Al15Ti8NbO40 in No. 6
functional: HSE06
enthalpy of formation: -3.11 eV per atom

In4Nb3O6 in P-6m2
functional: r2SCAN+rVV10
flatness of the Wulff construction: 2.44
largest {hkl} Wulff area fraction: 49 %
area-averaged γ of the equilibrium crystal shape (ECS): 0.92 J/m2
sphericity (Wulff construction): 0.81

AuInSe2 in No. 166
functional: HSE06
calculated smallest direct gap: 1.01 eV
calculated band gap with SOC: 0.74 eV

NaCd2GaTe4 in Pmn21
functional: HSE06
calculated smallest direct gap: 1.84 eV
calculated band gap with SOC: 1.57 eV

BiPdSe in P213
functional: r2SCAN
V/N: 22.9 Å3/atom

BaSc2Ti3Tc4 in No. 129
functional: a learned potential, on a structure that the potential relaxed and DFT didn't
volume of the MLFF-optimized structure without DFT optimization: 21.66 Å3/atom
ΔEf with both energy and relaxation from an ML potential instead of DFT: -0.231 eV per atom
MLIP energy above competing phases (MLIP-relaxed structure, no DFT relaxation): 90 meV per atom

RbSr2CmSn12O16 in No. 143
functional: r2SCAN
shear modulus of elasticity: 19 GPa
elastic modulus (E): 48 GPa

CaPtIn2 in No. 63, (170) surface plane
functional: r2SCAN
work function: 3.41 eV

(COS)(CO2)7 in No. 4, N_O
functional: r2SCAN+rVV10, against HSE06's band edges
donor level below the CBM: 5.52 eV
EA − EV: 3.16 eV
deepest defect energy level (above the VBM or below the CBM, whichever is closer): 3.16 eV
photon energy at the acceptor emission maximum: 2.77 eV
defect capture barrier Eb (classical): 4.80 eV

PtGeSe in No. 198
functional: r2SCAN
calculated band gap: 0.80 eV

Sc4HfSiO4(AsO4)4 in Imma, (013) surface
functional: r2SCAN
surface energy per unit area: 1.04 J/m2

LaTa3W3MoS14 in Pm, no spin
functional: r2SCAN+rVV10
enthalpy of formation: -1.22 eV per atom

Ti2V4O13 in No. 12
functional: r2SCAN
calculated band gap: 0.43 eV

InGaBi2 in No. 122
functional: r2SCAN+rVV10
V/N: 34.5 Å3/atom

iron orthotantalate in No. 109
functional: HSE06
magnetization M: 0.00 μB per atom

Cd(NH3)F2 in No. 8
functional: r2SCAN+D4
V/N: 10.0 Å3/atom

Ti3BO in No. 14
functional: r2SCAN
V/N: 11.5 Å3/atom

TaNbO5 in No. 5, F_O
functional: the study of a defect in HSE06 (with r2SCAN's lattice and size correction)
dopant donor level below the CBM (HSE06): 0.74 eV
deepest defect level from the nearest band edge (HSE06): 0.74 eV

β-Li3TaO4 in C2/c
functional: HSE06
magnetization M: 0.00 μB per atom

Lu4Ta12O35S in No. 8
functional: r2SCANh
V/N: 12.2 Å3/atom

In32Sn7TeS32 in R3
functional: a learned potential, harmonic, on a structure that the potential relaxed and DFT didn't
MLIP-predicted lowest ω_opt(Γ) (< 0 if imaginary): 27 cm^-1
highest Γ-point phonon frequency without LO-TO splitting (machine-learning potential): 345 cm^-1
lowest vibrational wavenumber among modes that double the unit cell (machine-learned force field, negative when imaginary): 19 cm^-1
frequency of the most unstable phonon mode with a machine-learned interatomic potential (negative, or 0 if all modes are stable): 0 cm^-1
upper limit of the phonon spectrum predicted by an ML potential: 349 cm^-1
average phonon frequency from a machine-learning interatomic potential: 176 cm^-1

Nb2FeB2 in P4/mbm
functional: r2SCAN
compression modulus: 247 GPa

ScAu2In in No. 10
functional: r2SCAN
calculated band gap: 0.00 eV

Cu2ZnMo2O8 in No. 14
functional: r2SCAN
energy above the lowest-energy combination of other phases: 56 meV per atom